Simulation summary

formula, space group, functional, average volume per atom [Å³ per atom]
monoclinic Nb2VSe9, "P2_1/m, #11", r2SCAN+rVV10, 21.4
hexagonal NiRh2Sb3, "P6_3/mcm, #193", r2SCAN+rVV10, 18.4
trigonal Bi2Mg8Te5, "P3m1, #156", r2SCAN+rVV10, 31.8
monoclinic Ag2CoGe2Te5, "P2_1/c, #14", r2SCAN+rVV10, 24.7
rhombohedral Cs3Au3Bi2, "R-3m, #166", r²SCAN, 38.7
orthorhombic V3Pd5Cu, "Imm2, #44", r²SCAN, 14.1
Co3B2, P63/mmc, r²SCAN, 8.7
cubic K2Sr3Si8, "P-43m, #215", r²SCAN, 29.3
Sr6BiFe(BO3)6, R-3, r2SCAN+U, 12.6
monoclinic Hg2ZnO3, "Pc, #7", r2SCAN+rVV10, 14.3
orthorhombic P12O25, "Pmn2_1, #31", r2SCAN+rVV10, 11.9
monoclinic Cu2RhTiO6, "P2_1, #4", r²SCAN, 10.2
Hf2W4Co6Si, R-3m, r²SCAN, 13.2
TiNb2O5, P-1, r2SCAN+U, 12.5
trigonal Hg2Cd3Se5, "P3m1, #156", r2SCAN+rVV10, 28.6
triclinic La2BiS5, "P-1, #2", r2SCAN+rVV10, 24.9